According to optB88-vdW//rev-vdW-DF2, the reaction Ti(N(CH3)2)3Cp(g) + 4 SiH2I2(g) → TiSi2(s) + CpH(g) + 2 SiI4(g) + 3 CH3NCH2(g) + 5 H2(g) (remark: this method missed its lab check, putting depositions too far uphill) has an electronic reaction energy of 4.37 eV, a reaction free energy with each gas at 1 bar (200 °C) of 0.25 eV, a reaction free energy with each gas at 1 bar (300 °C) of -0.48 eV and a reaction free energy with each gas at 1 bar (400 °C) of -1.22 eV.
According to r²SCAN+rVV10//rev-vdW-DF2, deposition of solid Mo from gaseous Mo(CH2CHCHCH2)3 and NH3 by Mo(CH2CHCHCH2)3 + 5 NH3 → Mo + 5 HCN + 7 CH4, with all other species gaseous (remark: this method missed its lab check, putting depositions too far uphill) has an electronic reaction energy of 2.46 eV, a reaction free energy with each gas at 1 bar (200 °C) of -2.77 eV, a reaction free energy with each gas at 1 bar (300 °C) of -3.71 eV and a reaction free energy with each gas at 1 bar (400 °C) of -4.64 eV.
At the r²SCAN+rVV10//rev-vdW-DF2 level, the reaction Ni(CO)4(g) + Al(CH3)3(g) → NiAl(s) + 3/2 C2H6(g) + 4 CO(g) (remark: this method missed its lab check, putting depositions too far uphill) shows an electronic reaction energy of 0.65 eV, a reaction free energy with each gas at 1 bar (200 °C) of -1.34 eV, a reaction free energy with each gas at 1 bar (300 °C) of -1.73 eV and a reaction free energy with each gas at 1 bar (400 °C) of -2.12 eV.
According to optB88-vdW//rev-vdW-DF2, the reaction W(C6H6)2(g) + 6 O2(g) → W(s) + 12 CO(g) + 6 H2(g) (remark: this method missed its lab check, putting depositions too far uphill) has an electronic reaction energy of -12.20 eV, a reaction free energy with each gas at 1 bar (200 °C) of -21.71 eV, a reaction free energy with each gas at 1 bar (300 °C) of -23.36 eV and a reaction free energy with each gas at 1 bar (400 °C) of -25.02 eV.
At the RPBE//rev-vdW-DF2 level, the reaction 2 Co(iPr-amd)2(g) + SiH2I2(g) → Co2Si(s) + 2 HiPr-amd(g) + 2 CH3CH(CH3)NCCH2(g) + 2 CH3CN(g) + C2H4(g) + 2 H2(g) + 2 HI(g) (HiPr-amd: N,N'-diisopropylacetamidine, iPr-amd: N,N'-diisopropylacetamidinate) (remark: this method missed its lab check, putting depositions too far uphill) shows an electronic reaction energy of 2.61 eV, a reaction free energy with each gas at 1 bar (200 °C) of -4.50 eV, a reaction free energy with each gas at 1 bar (300 °C) of -5.79 eV and a reaction free energy with each gas at 1 bar (400 °C) of -7.07 eV.
At the rev-vdW-DF2 level, the reaction 19/16 Mo5Si3(s) + MoF5(g) → 37/16 Mo3Si(s) + 5/4 SiF4(g) (remark: this method missed its lab check, putting depositions too far uphill) shows an electronic reaction energy of -4.81 eV, a reaction free energy with each gas at 1 bar (200 °C) of -4.66 eV, a reaction free energy with each gas at 1 bar (300 °C) of -4.64 eV and a reaction free energy with each gas at 1 bar (400 °C) of -4.61 eV.
At the r²SCAN+rVV10//rev-vdW-DF2 level, the reaction Co(Me-amd)2(g) + 7/4 BH3(g) → Co(s) + 7/4 BH2N(C(CH3)(NCH3))(CH3)(g) + 1/4 N2(g) + CH4(g) (Me-amd: N,N'-dimethylacetamidinate) (remark: this method missed its lab check, putting depositions too far uphill) shows an electronic reaction energy of -4.73 eV, a reaction free energy with each gas at 1 bar (200 °C) of -4.53 eV, a reaction free energy with each gas at 1 bar (300 °C) of -4.52 eV and a reaction free energy with each gas at 1 bar (400 °C) of -4.51 eV.
At the RPBE//rev-vdW-DF2 level, the reaction 2 Cu(hfac)(cod)(g) → Cu(s) + Cu(hfac)2(g) + 2 cod(g) (cod: 1,5-cyclooctadiene, hfac: hexafluoroacetylacetonate) (remark: this method missed its lab check, putting depositions too far uphill) shows an electronic reaction energy of 0.45 eV, a reaction free energy with each gas at 1 bar (200 °C) of -0.37 eV, a reaction free energy with each gas at 1 bar (300 °C) of -0.53 eV and a reaction free energy with each gas at 1 bar (400 °C) of -0.68 eV.
At the r²SCAN+rVV10//rev-vdW-DF2 level, the reaction Ni(acac)2(g) + 5 Al(CH3)3(g) + 2 H2(g) → NiAl3(s) + 2 AlH2(acac)(g) + 15 CH3(g) (acac: acetylacetonate) (remark: this method missed its lab check, putting depositions too far uphill) shows an electronic reaction energy of 20.10 eV, a reaction free energy with each gas at 1 bar (200 °C) of 12.96 eV, a reaction free energy with each gas at 1 bar (300 °C) of 11.73 eV and a reaction free energy with each gas at 1 bar (400 °C) of 10.53 eV.
According to rev-vdW-DF2, the reaction 5 Ni(dmap)2(g) + 3 AlI3(g) → Ni5Al3(s) + 5 Hdmap(g) + 5 CH3N(CH3)CH2C(CH3)O(g) + 9/2 I2(g) (Hdmap: 1-dimethylamino-2-propanol, dmap: 1-dimethylamino-2-propoxide) (remark: this method missed its lab check, putting depositions too far uphill) has an electronic reaction energy of 4.25 eV, a reaction free energy with each gas at 1 bar (200 °C) of -2.66 eV, a reaction free energy with each gas at 1 bar (300 °C) of -4.00 eV and a reaction free energy with each gas at 1 bar (400 °C) of -5.33 eV.
According to r²SCAN+rVV10//rev-vdW-DF2, the reaction Mo(C6H6)2(g) + 13/2 N2H4(g) → MoN(s) + 12 HCN(g) + 13 H2(g) (remark: this method missed its lab check, putting depositions too far uphill) has an electronic reaction energy of 13.53 eV, a reaction free energy with each gas at 1 bar (200 °C) of -2.01 eV, a reaction free energy with each gas at 1 bar (300 °C) of -4.49 eV and a reaction free energy with each gas at 1 bar (400 °C) of -7.01 eV.
At the optB88-vdW//rev-vdW-DF2 level, the reaction 5 MoH2Cp2(g) + 6 SiH2I2(g) → Mo5Si3(s) + 10 CpH(g) + 3 SiI4(g) + 6 H2(g) (remark: this method missed its lab check, putting depositions too far uphill) shows an electronic reaction energy of -2.18 eV, a reaction free energy with each gas at 1 bar (200 °C) of -7.21 eV, a reaction free energy with each gas at 1 bar (300 °C) of -8.30 eV and a reaction free energy with each gas at 1 bar (400 °C) of -9.37 eV.